At the DFT-r2SCAN level, Cu3Ni2Ti2 in C2/m, no. 12 shows a Vzz(Ti) of 2.04 ×10²¹ V/m², an EFG asymmetry (Ti) of 0.13, an absolute value of the nuclear quadrupole coupling constant of titanium of 12.2 MHz, a max. NQR freq. (Ti) of 2.61 MHz, a Vzz(Ni) of 2.67 ×10²¹ V/m² and an EFG asymmetry (Ni) of 0.99.

According to DFT-r2SCAN, CoSc3 in Cmcm, no. 63 has a magnetisation μ0M of 0.019 T and a spin polarization at the Fermi level of 33 %.

According to r²SCAN + SOC, Ba2NO3Ta in Immm, no. 71 has a valence-band spin-splitting energy of 0.00 meV, a valence-band spin-splitting strength αv of 0.00 eV Å, a conduction-band spin splitting of 0.00 meV and a conduction band spin splitting parameter αc of 0.00 eV Å.

According to r²SCAN+U, HgI6NpTl2 in R3, no. 146 has a magnetisation μ0M of 0.070 T.

At the DFT-r2SCAN level, LaZrGe3 in P63/mmc shows a computed Eg of 0.00 eV.

At the r²SCAN+rVV10 level, Ag5Cl8Ga in I-4, no. 82 shows a hole effective mass mh* in the (001) plane of 3.6 m0 and a hole effective mass along [001] of 1.2 m0.

At the r²SCAN+rVV10 level, C18H32Cl2N2O4 in P-1, no. 2 shows a C45 of -1.1 GPa, a C46 of 2.5 GPa and a C56 of -0.2 GPa.

According to DFT-r2SCAN, Sc2Ir3Ga9 in Cmcm has a 4p-projected electron count per Ga site in the occupied bands of 2.2 and an occupied Ga 4p band center relative to the Fermi level of -4.10 eV.

At the r²SCAN+rVV10 level, Cl6InK3 in P21/c, no. 14 shows a density-of-states mass of conduction electrons of 0.80 m0, a conduction band effective density of states Nc at room temperature of 1.8e+19 cm⁻³, an energy separation to the next conduction band of 0.37 eV, an effective mass (holes) of 3.9 m0, a m*_DOS,h of 3.5 m0 and a VB effective density of states at room temperature of 1.6e+20 cm⁻³.

At the DFT-r2SCAN level, GaPSr4 in Cmmm, no. 65 shows a ρλ along the worst axis of 53.1 ×10⁻¹⁶ Ω m² and a charge-current spin polarization Pj of 46 %.

According to DFT-r2SCAN, Au5In2Sb2 in P-1, no. 2 has a L* value of 92, a color coordinate a* of 1, a colour coordinate b* of 2 and a C*ab of 2.

According to DFT-r2SCAN, CuHoIn in P-62m, no. 189 has a mean atoms-in-molecules (AIM) charge on Ho of 1.50 e, a mean atoms-in-molecules (AIM) charge on Cu of -1.02 e and a mean atoms-in-molecules (AIM) charge on In of -0.48 e.

According to r²SCAN+U, Ba2Cu2F7 in P-1 has a computed smallest direct band-gap energy Eg,dir of 0.25 eV.

According to r²SCAN+rVV10, the 121Sb Mössbauer spectrum of Cs2AgSbBr6 double perovskite in Fm-3m has a Sb isomer shift relative to InSb of -9.22 mm/s and a Mössbauer quadrupole coupling of antimony of 0.00 mm/s.

At the DFT-r2SCAN level, AuLaZn2 in Cmcm, no. 63 shows a free-carrier plasma frequency of 3.92 eV, a square root of the mean-square Fermi velocity of 4.70 ×10⁵ m/s, a ρλ of 16.2 ×10⁻¹⁶ Ω m², a lowest free-carrier plasma energy of 3.49 eV, a maximum plasma frequency of 4.43 eV and a ρλ product along the best axis of 13.6 ×10⁻¹⁶ Ω m².

According to DFT-r2SCAN, Cu9EuMg2 in P63/mmc, no. 194 has a DOS at the Fermi level of 0.43 per eV per atom.

According to DFT-r2SCAN, Sr2Cu2In3 in C2/m has a real part of the dielectric function at 633 nm of -12 and an absorptive part ε2 of the complex permittivity for 633 nm light of 17.

At the DFT-r2SCAN level, L21 FeRh2Sn shows a normalized volume derivative of the magnetic moment, (V/M)(dM/dV) of 0.69 and an inverse volume compressibility of 193 GPa.

At the DFT-r2SCAN level, LiMgPdSn in F-43m, no. 216 shows an unscreened Drude plasma energy of 6.55 eV, a lowest plasmon excitation energy of 1.96 eV, a photon-energy span of the clear window above the plasmon of 0.23 eV, a solar absorptance of an opaque sample of 35 %, a luminous transmittance of a 10 nm thick film of 75 % and an interband ε2 averaged over 800–2500 nm of 6.2.

At the DFT-r2SCAN level, CuFeGaIr in F-43m, no. 216 shows an unscreened Drude plasma energy of 5.30 eV, a lowest plasmon excitation energy of 15.59 eV, a −ε′/ε″ (633 nm) of 0.06, a solar absorptance of an opaque sample of 44 %, a luminous transmittance of a 10 nm thick film of 33 % and an interband ε2 averaged over 800–2500 nm of 23.

At the r²SCAN+U level, Li3Co3FeO8 in C2/m shows a formation energy per atom of -1.58 eV atom⁻¹.

At the DFT-r2SCAN level, Sc8Au2C3N3 in P-3m1 shows an interband contribution to ε2 at 0.5 eV of 58, an interband contribution to ε2 at 0.75 eV of 37, an interband contribution to ε2 at 1 eV of 24, an interband contribution to ε2 at 1.25 eV of 19, an interband contribution to ε2 at 1.5 eV of 14 and an interband contribution to ε2 at 2 eV of 14.

According to DFT-HSE06, Ca3P4Sr2 in P21/c, no. 14 has a computed smallest direct band-gap energy Eg,dir of 1.64 eV and a computed band gap including spin-orbit coupling of 1.52 eV.

According to DFT-r2SCAN, Cu2Ge2Tm in I4/mmm, no. 139 (remark: metallic, and in good metals electrons carry most of the heat) has an electron thermal conductivity ke at room temperature (WF law) of 55 W/mK, a ratio of bulk modulus to shear modulus of 1.90, a longitudinal speed of sound of 4.66 km s⁻¹, a sound velocity vT (shear mode) of 2.59 km s⁻¹, an average elastic wave velocity vm of 2.89 km s⁻¹, a Debye temp. of 339 K and a glass limit of κ_lat of 0.85 W/mK.

At the DFT-r2SCAN level, OSc4Y in Cmcm, no. 63 shows an unscreened Drude plasma energy of 2.24 eV, a smallest principal value of unscreened ħω_p of 1.86 eV, a lowest plasmon excitation energy of 7.39 eV, a −ε′/ε″ (633 nm) of 0.12, a solar absorptance of an opaque sample of 46 % and a luminous transmittance of a 10 nm thick film of 33 %.

At the DFT-r2SCAN level, Ba3Au2Ga4 in C2/m shows a formation energy per atom of -0.63 eV atom⁻¹.

At the DFT-r2SCAN level, LaN3Nb2 in Immm, no. 71 shows an interband ε2 averaged over 800–2500 nm of 23.

According to DFT-r2SCAN, FeNiY in Imma, no. 74 has an orbital-resolved DOS at EF for Y 4d (eV⁻¹ per Y atom) of 0.58, an orbital-resolved DOS at EF for Fe 3d (eV⁻¹ per Fe atom) of 0.81 and an orbital-resolved DOS at EF for Ni 3d (eV⁻¹ per Ni atom) of 0.38.

According to DFT-r2SCAN, CoGeNb in Pnma, no. 62 has a 4d-projected electron count per Nb site in the occupied bands of 4.3, an occupied Nb 4d band center relative to the Fermi level of -2.74 eV, a 3d-projected electron count per Co site in the occupied bands of 7.9, an occupied Co 3d band center relative to the Fermi level of -1.98 eV, a 4s-projected electron count per Ge site in the occupied bands of 1.3 and an occupied Ge 4s band center relative to the Fermi level of -9.95 eV.

According to DFT-r2SCAN, IrRh3Si4Y2 in P-4m2, no. 115 has a σ_abs/V for a small spherical nanoparticle in water at λ = 400–700 nm of 20 μm²/μm³ and a σ_abs/V for a small spherical nanoparticle in water at λ = 700–1350 nm of 6.9 μm²/μm³.

At the DFT-r2SCAN level, AuIr5Y6 in Immm, no. 71 shows a 4d-projected electron count per Y site in the occupied bands of 2.1, an occupied Y 4d band center relative to the Fermi level of -2.85 eV, a 5d-projected electron count per Ir site in the occupied bands of 8.1, an occupied Ir 5d band center relative to the Fermi level of -2.51 eV, a 5d-projected electron count per Au site in the occupied bands of 9.6 and an occupied Au 5d band center relative to the Fermi level of -5.34 eV.

At the DFT-r2SCAN level, La3Au2In3 in P-62m shows a La–Au nearest-neighbor distance of 3.14 Å and a nearest-neighbour spacing d(In–In) of 3.16 Å.